{"compound": "LaTaSi₃", "space_group": "P6₃/mmc", "method": "GGA-PBEsol", "remark": "without LO-TO splitting", "highest zone-center phonon frequency [cm⁻¹]": 479}
{"compound": "TlLiCu₂Br₄", "space_group": "I222", "method": "HSE", "density [g/cm³]": 4.596, "mean distance to the nearest neighbour [Å]": 2.472, "lattice constant a [Å]": 6.828, "lattice constant b [Å]": 8.087, "lattice constant c [Å]": 8.612, "mean distance from the Tl site to its 8 nearest neighbours [Å]": 3.545}
{"compound": "Bi2S2ICl", "space_group": "Pm", "method": "rVV10", "highest zone-centre vibration of the computed cell [cm⁻¹]": 240.6, "energy of mixing from BiSCl and BiSI in the P3m1 structure [meV/atom]": 7.026}
{"compound": "MnZnSn₂O₆", "space_group": "R3", "method": "rigid-ion Morse (force field)", "remark": "without LO-TO splitting", "highest zone-center phonon frequency [cm⁻¹]": 744}